[LDA] Ag4CuS2 (R-3m) (remark: doubtful: the average over energy may be far from the value at the Fermi level itself, and can even change the other way): density of states N(E) averaged over approximately EF ± 0.2 eV = 0.337 states/eV per atom
[HSE06] (001)-oriented Co5Ga6 surface (Immm), thickness t = 12.0 Å (remark: doubtful: it includes the strain energy of another functional's geometry): surface energy γ = 1.68 J/m^2
[PBEsol] Sc4P3Te (P63/mmc): incompressibility = 95 GPa
[r²SCAN] (11-20)-oriented EuAuAs surface (P63/mmc), thickness t = 8.8 Å: surface energy γ = 0.88 J/m^2
[SOGGA11] Sr2Ca3Ir2 (P-1): density of states N(E) averaged over approximately EF ± 0.4 eV = 0.495 states/eV per atom
[HSE06] MgLa2VO6 (R-3) (remark: doubtful): calculated largest spacing between adjacent energy levels near the Fermi level = 2.795 eV
[r²SCAN] W, substitutional gadolinium (Gd_W), 1/32 substitution (remark: doubtful): density of states N(E) averaged over approximately EF ± 0.4 eV = 0.386 states/eV per atom
[HISS] Sc4AuSe3 (P2/c), (010) surface, 7.7 Å film: density of states N(E) averaged over approximately EF ± 0.2 eV = 0.650 states/eV per atom